Calculated properties

DFT (LDA) run on (110) tetragonal ZnSiSb₂ surface (space group I4̄2d), 8.5 Å thick layer finished: E_vac − E_CBM = 4.74 eV
DFT-PBEsol run on tetragonal GaNbO₄ (gallium niobate) (space group I4₁md), (110) facet, 7.0 Å thick layer finished: E_vac − E_CBM = 4.86 eV
HISS+SOC run on (100) tetragonal CaBiO₂I surface (space group I4mm), 6.0 Å thick layer finished: E_vac − E_CBM = 3.40 eV
DFT-PBEsol run on (100) tetragonal CdZn₄Te₅ surface (space group I4̄), 9.7 Å thick layer finished: E_vac − E_CBM = 3.86 eV
HSEsol run on Sc2S3, Se substituting for S (3-fold site) in a sheet, 1 in 21 finished: E_vac − E_CBM = 4.85 eV
DFT (r2SCAN) run on tetragonal CaC₄O₄ (calcium squarate) (space group I4₁/amd), (110) facet, 4.9 Å thick layer finished: E_vac − E_CBM = 3.05 eV
HISS run on (112̄0) trigonal KLiPdCl₆ surface (space group P312), 9.4 Å thick layer finished: E_vac − E_CBM = 7.17 eV
BLYP run on (100) monoclinic LaHS₂ surface (space group P2₁/m), 15.6 Å thick layer finished: E_vac − E_CBM = 2.77 eV
DFT (LDA) run on RbK2SnSb3 (space group Cm), (010) surface, 4.3 Å film finished: E_vac − E_CBM = 2.73 eV
WC run on (110) monoclinic CsSnSb surface (space group C2/m), 8.4 Å thick layer finished: E_vac − E_CBM = 3.05 eV
DFT-PBEsol run on (010) monoclinic InAl₃Sb₄ surface (space group Cm), 8.9 Å thick layer finished: E_vac − E_CBM = 4.14 eV
DFT-PBEsol run on In2Ga2P3As, (11-20) film, about 10 Å thick (on the ordered crystal's own axes), with N for the outermost As finished: E_vac − E_CBM = 4.07 eV
HSE12s run on α-Sr2VO4 (space group I4/mmm), (100) surface, 7.6 Å film (remark: doubtful) finished: E_vac − E_CBM = 2.26 eV
DFT-PBEsol run on (100) tetragonal SrMg₂Sn₂ surface (space group P4/nmm), 7.1 Å thick layer finished: E_vac − E_CBM = 2.96 eV
WC run on KAuTe2 (space group P4/mbm), (100) surface, 12.1 Å film finished: E_vac − E_CBM = 4.25 eV
DFT-PBEsol run on (112̄0) rhombohedral Na₃LaCl₆ surface (space group R3̄), 10.5 Å thick layer finished: E_vac − E_CBM = 3.06 eV
HSEsol run on (101̄0) hexagonal MgCuAs surface (space group P6₃mc), 7.1 Å thick layer finished: E_vac − E_CBM = 4.10 eV
hybrid DFT (HSE06) run on Si3C2Ge (space group Pmn21), (100) surface, 7.8 Å film (remark: doubtful: this k-mesh is coarse for a metal) finished: E_vac − E_CBM = 4.56 eV
DFT-PBEsol run on InAsS₃, freestanding sheet finished: E_vac − E_CBM = 4.69 eV
DFT (r2SCAN) run on ZnGaAsS (space group R3m), (11-20) surface, 13.7 Å film finished: E_vac − E_CBM = 3.66 eV
optPBE-vdW run on (010) monoclinic YScTe₃ surface (space group P2₁/m), 4.2 Å thick layer finished: E_vac − E_CBM = 4.48 eV
EV93 run on MnPt₃O₈, neutral missing Pt atom in a sheet, 36-atom host supercell (remark: not the ground state) finished: E_vac − E_CBM = 6.67 eV
r2SCAN+D3(BJ) run on MgZn3S4 (space group Cm), (010) surface, 3.8 Å film finished: E_vac − E_CBM = 2.93 eV
DFT-PBEsol run on (010) monoclinic CdSn₅Se₆ surface (space group C2/m), 18.8 Å thick layer finished: E_vac − E_CBM = 4.24 eV